Computed values

formula  space group  system  theory  result
Hg2CuBS4  I-4  uniaxially strained by -0.75% along [100]  PET-OMat-S (machine-learned potential)  E_strained − E_unstrained 0.150 meV per atom; uniaxial stress σ (positive in tension) -0.365 GPa
HfSeTe  P3m1  +3% (0001) biaxial strain, out-of-plane dimension fixed  optB88-vdW  E_strained − E_unstrained 16.16 meV per atom; direction-averaged in-plane stress σ_ip (positive for tension) 2.990 GPa
Ru2YGeSi  I4mm  +2% equibiaxial strain in (001)  DFT (PBEsol)  E_strained − E_unstrained 10.98 meV per atom; direction-averaged in-plane stress σ_ip (positive for tension) 5.352 GPa
MgAs2O6  P-31m  uniaxially strained by -0.8% along [11-20]  r2SCAN meta-GGA  E_strained − E_unstrained 0.648 meV per atom; uniaxial stress σ (positive in tension) -2.608 GPa
AlFeCo2  Fm-3m  uniaxially strained by +0.75% along [111]  SevenNet-0 (machine-learned potential)  E_strained − E_unstrained 0.472 meV per atom; uniaxial stress σ (positive in tension) 1.723 GPa
orthorhombic zirconium(IV) molybdate  -  -1.6% equibiaxial strain in (001)  r2SCAN meta-GGA  E_strained − E_unstrained 3.405 meV per atom; direction-averaged in-plane stress σ_ip (positive for tension) -1.907 GPa
zinc titanium nitride (ZnTiN2)  I-42d  [001]–[100] shear strain: +2.25%  r2SCAN meta-GGA  E_strained − E_unstrained 1.657 meV per atom; shearing stress 1.976 GPa
B2AsSb  R3m  uniaxially strained by +3% along [1-100]  r2SCAN meta-GGA  E_strained − E_unstrained 10.64 meV per atom; uniaxial stress σ (positive in tension) 7.046 GPa